Computed values

r²SCAN + spin-orbit coupling predicts that YCuOSe (space group P4/nmm) has an intrinsic σ/τ at 900 K of 0.00015 ×10¹⁸ per Ω m s.
r²SCAN + spin-orbit coupling predicts that Al2Sr3Ge4 (space group C2/m) (remark: The undoped crystal's own electrons and holes change the coefficient by 10 μV/K or more up to 10¹⁹ per cm³ at 300 K, up to 10²⁰ at 600 K and up to 10²⁰ at 900 K, and the second set's often at heavier doping and lower temperature too. Those values, of which some even have their sign reversed, hang on the overlap, and on giving electrons and holes the same relaxation time. r2SCAN can close a real gap. HSE06 gives these bands no gap) has an undoped electrical conductivity over relaxation time along the best-conducting direction at 300 K of 6.5 ×10¹⁸ per Ω m s, an undoped electrical conductivity over relaxation time along the best-conducting direction at 600 K of 9.7 ×10¹⁸ per Ω m s, an undoped electrical conductivity over relaxation time along the best-conducting direction at 900 K of 14 ×10¹⁸ per Ω m s, an undoped electrical conductivity over relaxation time along the second principal axis at 300 K of 4.6 ×10¹⁸ per Ω m s, an undoped electrical conductivity over relaxation time along the second principal axis at 600 K of 7.1 ×10¹⁸ per Ω m s and an undoped electrical conductivity over relaxation time along the second principal axis at 900 K of 11 ×10¹⁸ per Ω m s.